We ran HSE06 hybrid DFT on a substitutional Zr impurity at the Al site in zinc-blende aluminum monophosphide in F$\bar{4}$3m and found that its nearest-neighbour Zr–P distance, charge state +1 is 2.49 Å and its displacement of Zr from the lattice site in charge state +1 is 0.11 Å.